Simulation summary

DFT (PBEsol) run on HfPdAl2 (P4/mmm, #123), fixed HfPdGa2 cell (remark: without LO-TO splitting) finished: ω_max(Γ) = 332 1/cm
r2SCAN meta-GGA run on Rh4CuAl5 (P-6m2, #187) finished: mean density of states in a window of roughly ±0.2 eV centred on EF = 0.583 states/eV per atom
DFT (PBEsol) run on ScAl5N6 (P3m1, #156) finished: elastic tensor component C33 = 310.1 GPa, elastic tensor component C44 = 66.29 GPa, polycrystalline Poisson's ratio ν (Hill average) = 0.298, longitudinal sound speed in the polycrystalline material = 9.583 km/s, isotropic aggregate VS = 5.136 km/s, θD^el = 766.9 K
r2SCAN meta-GGA run on Ca4As2HBr (R-3m, #166) finished: crystallographic density Dx = 3.182 g cm⁻³, average nearest-neighbor distance = 2.911 angstrom, unit-cell edge length a = 4.294 angstrom, unit-cell parameter c = 38.34 angstrom, average nearest-neighbor distance at the 6-coordinate Ca site = 2.958 angstrom
r2SCAN meta-GGA run on CuGaC4N4 (P-43m, #215), ε_[111] = +1.5%, uniaxial finished: static εr = 3.3
r2SCAN+SOC run on La3AuN3 (P4/mmm, #123) finished: cell volume per atom = 18.4 Å3/atom
BEEF-vdW run on MnRh2Ga (Fm-3m, #225), +1.5% strain along [001], no Poisson relaxation finished: magnetic moment = 1.06 μ_B/atom
PBE0 run on Ag2ZnGeTe4 (I-4, #82), applied [100]–[001] shear of +1.2% finished: calculated direct band gap = 1.452 eV